Calculated properties

formula, space group, system, theory, remark, result, experimental value
zinc-blende InP, "F4̄3m, No. 216", -, TASK, -, hole effective mass mh* harmonically averaged over directions 0.217 m_0, hole mass = 0.56 m_e (300 K)
KInF₄, "I4̄m2, No. 119", -, GGA-PBEsol, doubtful, hole effective mass mh* harmonically averaged over directions 4.357 m_0, -
Na₅YSe₂S₂, "P2₁, No. 4", -, LDA, -, hole effective mass mh* harmonically averaged over directions 1.711 m_0, -
InGaAl₃Sb₅, "Imm2, No. 44", -, GGA-PBEsol, -, hole effective mass mh* harmonically averaged over directions 0.109 m_0, -
InGaAl₂N₄, "P3m1, No. 156", (112̄0) plane strained biaxially by +2%, GGA-PBE, -, hole effective mass mh* harmonically averaged over directions 0.676 m_0, -
Mg3ZnCd2S3Se3, Cm, -3% uniaxial strain along [010], r²SCAN, -, hole effective mass mh* harmonically averaged over directions 0.465 m_0; strain energy 4.241 meV per atom; stress along the uniaxial loading direction (positive for tension) -1.798 GPa, -
Mg₃S₂Te, "P3m1, No. 156", -, GGA-PBE, -, hole effective mass mh* harmonically averaged over directions 0.459 m_0; Voigt–Reuss–Hill shear modulus 16.55 GPa; Hill-averaged Young's modulus 44.28 GPa; stiffness matrix element C11 72.94 GPa; stiffness matrix element C12 33.03 GPa, -
Ga₂BP₃, "Imm2, No. 44", "(001) in-plane biaxial strain of +3%, no out-of-plane cell relaxation", GGA-PBEsol, -, hole effective mass mh* harmonically averaged over directions 0.226 m_0; strain energy 21.21 meV per atom; ⟨σ∥⟩ (tension positive) 6.297 GPa, -
thortveitite-type In₂Si₂O₇, -, "(100) in-plane biaxial strain of +2.25%, no out-of-plane cell relaxation", GGA-PBE, doubtful, hole effective mass mh* harmonically averaged over directions 7.468 m_0, -
SnGeSi₂O₈, "Cmmm, No. 65", -, GGA-PBEsol, -, hole effective mass mh* harmonically averaged over directions 1.339 m_0, -
TiO₂, "P3₂21, No. 154", -, GGA-PBEsol, doubtful, hole effective mass mh* harmonically averaged over directions 1.669 m_0, "TiO2 (anatase, I41/amd): hole mass = 0.8 m_e (298 K)"
CdSiO3, Pmn21, on the lattice of ZnSiO3, GGA-PBE, doubtful, hole effective mass mh* harmonically averaged over directions 2.529 m_0, -
Hf4Sn2SiGeO16, Pmmm, +0.5% uniaxial strain along [010], GGA-PBE, -, hole effective mass mh* harmonically averaged over directions 1.752 m_0; strain energy 0.252 meV per atom; stress along the uniaxial loading direction (positive for tension) 1.549 GPa, -
SnGeO₄, "Cmmm, No. 65", (010) plane strained biaxially by -1.5%, GGA-PBEsol, -, hole effective mass mh* harmonically averaged over directions 1.385 m_0, -
PbCaHf₂O₆, "P4/mmm, No. 123", -, r²SCAN, doubtful, hole effective mass mh* harmonically averaged over directions 1.907 m_0, -
Sr₄Nb₂O₉, "P3̄m1, No. 164", -, SCAN, doubtful, hole effective mass mh* harmonically averaged over directions 1.887 m_0, -